Calculated properties

1. gas-phase abstraction pathway from Al(CH3)2Cl + Br to Al(CH2)(CH3)Cl + HBr: ωB97M-V//ωB97X-D3(BJ) Eckart tunneling correction factor for the highest transition state at 100 °C 1, Eckart tunneling correction factor for the highest transition state at 200 °C 1, Eckart tunneling correction factor for the highest transition state at 300 °C 1, Eckart tunneling correction factor for the highest transition state at 400 °C 1
2. the gas-phase ligand exchange TiHBr3 + SiH4 → TiH2Br2 + SiH3Br: ωB97M-V//ωB97X-D3(BJ) Eckart tunneling correction factor for the highest transition state at 100 °C 1, Eckart tunneling correction factor for the highest transition state at 200 °C 1, Eckart tunneling correction factor for the highest transition state at 300 °C 1, Eckart tunneling correction factor for the highest transition state at 400 °C 1